| crystal | symmetry | method | density ρ [g/cm^3] |
|---|---|---|---|
| trigonal Cu₂HfI₆ | P-3 | r²SCAN+D4 | 5.67 |